formula; space group; case; lab value; functional; calculated E_gap [eV]
AsO₃Pb; Fm-3m; at p = 4 GPa; -; HSE06@PBE; 1.18
GeN₂Zn; R3m; at p = 15 GPa; GeN2Zn (Pna21) at ambient pressure: band gap 3.3 eV (approximate value); vdW-DF-cx; 0.00
Co-Ni-Cu compound CoNiCu₂; Imm2; +3% uniaxial strain parallel to [001]; -; WC; 0.00
cesium rubidium platinum iodide CsRbPtI₆; F-43m; -1.6% isotropic strain within the (111) plane; -; r2SCAN; 0.61
Al₂AsGa₄P₅; Pmm2; at p = 3 GPa; -; PW91; 1.39
silver copper nitride Ag₃Cu₃N₂; P-4m2; +1.5% uniaxial strain parallel to [110]; -; PBEsol+D3; 0.43
rock-salt ClCs; Fm-3m; -1% isotropic strain within the (001) plane; unstrained ClCs (Pm-3m): band gap 8.3 eV; HSE06@PBE; 6.28
AlBP₂; R3m; -; -; optB88-vdW; 0.78